Computed values

crystal; system; theory; average Zn–O bond distance to the ligand [angstrom]; average Zn–O_w bond distance [angstrom]; number of hydrogen bonds donated to outer-sphere water molecules; number of hydrogen bonds donated to the solute by outer-shell water molecules
aqueous-phase [Zn(HO2)3(H2O)2]−; "trigonal bipyramidal, singlet, ligand bound by 3 O, protonated at O ×3; ligand, in any protonation state: peroxide"; B3LYP-D4/C-PCM with 12 explicit outer waters; 2.009; 2.212; 4; 7